Calculated properties

1. monoclinic AuAsO₃ [C2/m, No. 12]: r²SCAN elastic constant C46 3.9 GPa
2. tetragonal La₂Ag₃ZnAl₄ [P4̄m2, No. 115]: r²SCAN DOS at EF 0.50 per eV per atom